DFT results

HSE06 hybrid DFT gives a neutral Te vacancy in SrLaTeSe in R3m (28-atom cell) an electronic density of states near the Fermi level (within about 0.4 eV) of 0.410 states/eV per atom.